{"formula": "OH-terminated m-ZrO2(-111) (4.5 bridging OH nm⁻²)", "case": "surface Zr atom (bonded to 6 O, and to O of the adsorbate; 1.8 Å below the adsorbate-free surface's top heavy atom) beside reacted H2O2 (split into HO2 (on Zr) and H (on O)), coverage 0.75 × 10¹⁴ cm⁻²", "xc": "HSE06 ΔSCF on r²SCAN+rVV10 geometries", "remark": "its lab check passed, but had no case like this; other products may be lower; less sure for a transition metal in a compound", "XPS chemical shift of Zr 3d5/2 from the substrate component [eV]": 0.01}
{"formula": "(0001)-oriented crystalline SiO2 (α-quartz) with 9.7 geminal surface hydroxyls per nm²", "case": "Zr atom (bonded to 4 Cl, and to 2 O of the surface) of intact adsorbed ZrCl4, coverage 0.70 × 10¹⁴ cm⁻²", "xc": "PBEsol ΔSCF on r²SCAN+rVV10 geometries", "remark": "not checked against measurements; less sure for a transition metal in a compound", "Zr 3d5/2 core-level shift with respect to Zr bound to 4 Cl atoms in gaseous ZrCl4 [eV]": -1.34}
{"formula": "α-Al2O3 (0001) (hydroxylated, bridging OH: 15.3 nm⁻²)", "case": "Zr atom (bonded to 4 Cl, and to 3 O of the surface) of intact adsorbed ZrCl4, coverage 0.73 × 10¹⁴ cm⁻²", "xc": "PBEsol ΔSCF on r²SCAN+rVV10 geometries", "remark": "not checked against measurements; less sure for a transition metal in a compound", "Zr 3d5/2 core-level shift with respect to Zr bound to 4 Cl atoms in gaseous ZrCl4 [eV]": -2.90}